| Compound | Space group | System | Theory | Remark | Surface energy γ [J m-2] | lab value |
|---|---|---|---|---|---|---|
| brookite (TiO2) | - | (010) facet, film 4.6 angstroms in thickness | DFT (LDA) | doubtful: it includes the strain energy of another functional's geometry | 1.02 | TiO2 (brookite, Pbca): mean surface energy 1 J/m² (calorimetry) |
| monoclinic HfTi5N6 | C2/m, monoclinic | (100) facet, film 4.5 angstroms in thickness | DFT-r2SCAN | doubtful: it includes the strain energy of another functional's geometry | 3.10 | - |
| orthorhombic HfPdSi | Pnma, orthorhombic | (010) facet, film 3.9 angstroms in thickness | DFT-PBEsol | - | 2.23 | - |
| orthorhombic InS | - | (001) facet, film 3.9 angstroms in thickness | DFT-PBE | - | 0.21 | - |
| trigonal MgCdS2 | P3m1, trigonal | (11-20) facet, film 4.1 angstroms in thickness | PBE+D3(BJ) | doubtful: it includes the strain energy of another functional's geometry | 0.54 | - |
| CuPt-ordered In2AsSb | R3m | (11-20) surface, 6.7 Å film | DFT-PBEsol | - | 0.49 | - |
| FeCo2 | P-6m2 | (11-20) surface, 7.3 Å film | DFT-PBEsol | doubtful: the cells may differ in a second way, such as a distortion that only some of them made, so their differences needn't come from the stated change | 2.69 | - |
| orthorhombic IrPtGe2 | Pmc2_1, orthorhombic | (010) facet, film 18.8 angstroms in thickness | DFT-PBEsol | doubtful: it includes the strain energy of another functional's geometry | 1.95 | - |
| hexagonal ZrTiN2 | P-6m2, hexagonal | (11-20) facet, film 7.6 angstroms in thickness | vdW-DF-cx | doubtful: it includes the strain energy of another functional's geometry | 3.13 | - |
| trigonal InGaSb2 | P3m1, trigonal | (11-20) facet, film 9.1 angstroms in thickness | r²SCAN+rVV10 | doubtful: it includes the strain energy of another functional's geometry | 0.49 | - |
| cubic BeTe | F-43m, cubic | (110) facet, film 6.0 angstroms in thickness | DFT-PBE | doubtful: it includes the strain energy of another functional's geometry | 0.43 | - |
| monoclinic Cu3In2AlO6 | C2/m, monoclinic | (100) facet, film 15.2 angstroms in thickness | MACE-MPA-0 (machine-learned potential) | - | 1.18 | - |
| CdInAlO4 | R3m | (11-20) surface, 6.7 Å film | PW91 | doubtful: it includes the strain energy of another functional's geometry | 0.88 | - |
| VAuZn2 | P4/mmm | (110) surface, 3.9 Å film | DFT-PBE | doubtful: it includes the strain energy of another functional's geometry | 1.09 | - |
| TiVGe2Si2 | F222 | (110) surface, 4.2 Å film | PET-MAD-S 1.6 (machine-learned potential) | - | 1.32 | - |
| rock-salt MgS | Fm-3m, cubic | (110) facet, film 5.5 angstroms in thickness | DFT-PBEsol | - | 1.15 | - |
| orthorhombic Sb3N5 | Cmcm, orthorhombic | (001) facet, film 5.2 angstroms in thickness | DFT-PBEsol | - | 1.86 | - |
| MgZnO2 | R-3m | (11-20) surface, 7.5 Å film | MACE-MPA-0+D3(BJ) (machine-learned potential) | - | 2.20 | - |
| Sb4Se3Te3 | P-1 | (110) surface, 10.5 Å film | DFT-PBEsol | doubtful: the cells may differ in a second way, such as a distortion that only some of them made, so their differences needn't come from the stated change | 0.40 | - |
| InBP2 | R3m | (11-20) surface, 3.7 Å film | DFT-PBE | - | 0.09 | - |
| tetragonal RuNiAl3 | I4mm, tetragonal | (100) facet, film 10.7 angstroms in thickness | DFT-PBE | doubtful: it includes the strain energy of another functional's geometry | 2.24 | - |
| tetragonal Hg4ZnTe5 | I-4m2, tetragonal | (100) facet, film 9.3 angstroms in thickness | MACE-MPA-0+D3(BJ) (machine-learned potential) | - | 0.28 | - |
| orthorhombic CoFe | Imma, orthorhombic | (001) facet, film 16.1 angstroms in thickness | MEAM (force field) | - | 2.46 | - |
| rhombohedral GaAl4As3Sb2 | R3m, rhombohedral | (11-20) facet, film 8.3 angstroms in thickness | PET-OMat-S (machine-learned potential) | - | 0.54 | - |
| matlockite-type BaFCl | P4/nmm, tetragonal | (100) facet, film 8.9 angstroms in thickness | PET-OMAD-S (machine-learned potential) | - | 0.42 | - |
| tetragonal Zn2SO | P4/mmm, tetragonal | (110) facet, film 7.1 angstroms in thickness | revPBE | - | -0.02 | - |
| OsRuAs4 | P2/m | (110) surface, 10.6 Å film | DFT-r2SCAN | doubtful: it includes the strain energy of another functional's geometry | 1.43 | - |
| tetragonal MgMnGe | P4/nmm, tetragonal | (001) facet, film 12.9 angstroms in thickness | SevenNet-0 (machine-learned potential) | - | 0.31 | - |
| cubic TlBi | F-43m, cubic | (110) facet, film 4.8 angstroms in thickness | DFT-PBEsol | - | 0.22 | - |
| TiGeO4 | Cmmm | (100) surface, 6.4 Å film | RPBE | doubtful: it includes the strain energy of another functional's geometry | 0.08 | - |
| reidite (ZrSiO4) | - | (001) facet, film 8.0 angstroms in thickness | MACE-MPA-0 (machine-learned potential) | - | 0.82 | - |
| Pb2CdS2Se | P-3m1 | (10-10) surface, 3.6 Å film | SevenNet-0 (machine-learned potential) | - | 0.30 | - |